RuWV(1 0 0) (P4/nmm, #129), 4.5 Å film | r²SCAN (remark: doubtful) | total magnetic moment per atom 0.25 μB/atom
TaVO$_4$(0 1 0) (P2$_1$/c, #14), 9.4 Å film | HSE06 | total magnetic moment per atom 0.33 μB/atom
NiPd$_3$Co$_2$(11-20) (P3m1, #156), 3.9 Å film | r²SCAN | total magnetic moment per atom 1.00 μB/atom
Ga$_3$Co$_2$Mn(1 1 0) (P4/mmm, #123), 5.9 Å film | HSEsol (remark: doubtful: the run may have ended in a false, metastable or unconverged electronic or spin state) | total magnetic moment per atom 1.08 μB/atom
NiCu$_2$SiO$_5$ (C2/m, #12) | GGA-PBEsol (remark: doubtful: a reported test of magnetic order or of stability may not show what is said of it) | total magnetic moment per atom 0.23 μB/atom
Fe$_2$La$_3$B$_2$N$_3$ (I4/mmm, #139) | r²SCAN | total magnetic moment per atom 0.30 μB/atom
InCo$_2$Mn (Fm-3m, #225) | HSE03 | total magnetic moment per atom 1.72 μB/atom
Ru3Co2Ni2 (Cm), (010) surface, 5.1 Å film | HISS (remark: doubtful: the run may have ended in a false, metastable or unconverged electronic or spin state) | total magnetic moment per atom 1.78 μB/atom
Co$_5$MoTi$_6$(0 0 1) (Immm, #71), 18.8 Å film | BEEF-vdW | total magnetic moment per atom 0.10 μB/atom
KIrF6 (R-3m), (11-20) surface, 7.6 Å film | HSE06 | total magnetic moment per atom 0.25 μB/atom
Zr2Co2Sn, (100) film, about 11 Å thick (on the ordered crystal's own axes), with Fe for the outermost Co | HISS | total magnetic moment per atom 0.52 μB/atom
Ni$_5$Si, (010)-oriented slab, about 11 Å thick | r²SCAN | total magnetic moment per atom 0.34 μB/atom